## CdAg4P12 (P21/c, #14)
r2SCAN, from the elastic constants results
v_L (polycrystal): 4.85 km/s
polycrystalline shear wave velocity v_s: 2.53 km/s
elastic Debye temperature: 307 K

## GaCrF6 (P312)
r2SCAN+U, from the elastic constants results
v_L (polycrystal): 6.08 km/s
polycrystalline shear wave velocity v_s: 3.56 km/s
elastic Debye temperature: 523 K

## ReWCaKO8 (P2/c, #13)
r2SCAN, from the elastic constants results
v_L (polycrystal): 3.84 km/s
polycrystalline shear wave velocity v_s: 2.07 km/s
elastic Debye temperature: 278 K

## SiB4O8 (C2, #5)
r2SCAN, from the elastic constants results
v_L (polycrystal): 10.53 km/s
polycrystalline shear wave velocity v_s: 6.55 km/s
elastic Debye temperature: 1026 K

## Si5C2N4 (P31m, #157)
r2SCAN, from the elastic constants results
v_L (polycrystal): 11.32 km/s
polycrystalline shear wave velocity v_s: 7.04 km/s
elastic Debye temperature: 1046 K

## Ca2MgC3O9 (Cc, #9)
r2SCAN, from the elastic constants results
v_L (polycrystal): 6.84 km/s
polycrystalline shear wave velocity v_s: 3.68 km/s
elastic Debye temperature: 535 K

## TiPt2O6 (P42/mnm, #136)
r2SCAN+U, from the elastic constants results
v_L (polycrystal): 6.35 km/s
polycrystalline shear wave velocity v_s: 3.04 km/s
elastic Debye temperature: 444 K

## Al2ZnCuCa2Sb2O12 (P42/n, #86)
r2SCAN, from the elastic constants results
v_L (polycrystal): 7.88 km/s
polycrystalline shear wave velocity v_s: 4.61 km/s
elastic Debye temperature: 697 K

## W2ZrN4 (Cc, #9)
r2SCAN, from the elastic constants results
v_L (polycrystal): 6.51 km/s
polycrystalline shear wave velocity v_s: 3.53 km/s
elastic Debye temperature: 510 K

## La5NdAl6O18 (P321)
r2SCAN, from the elastic constants results
v_L (polycrystal): 7.36 km/s
polycrystalline shear wave velocity v_s: 4.19 km/s
elastic Debye temperature: 618 K

## TiPt2CuO7 (P-1, #2)
r2SCAN+U, from the elastic constants results
v_L (polycrystal): 5.68 km/s
polycrystalline shear wave velocity v_s: 2.86 km/s
elastic Debye temperature: 424 K

## WO2 (Fm-3m, #225)
r2SCAN+U, from the elastic constants results
v_L (polycrystal): 6.89 km/s
polycrystalline shear wave velocity v_s: 4.01 km/s
elastic Debye temperature: 609 K